Within vdW-DF2, NH2 on clean RuO2(110) (molecular adsorption, coverage 0.85 nm⁻²) is found to have a d_min(N_ads-Ru_surf) of 1.93 Å.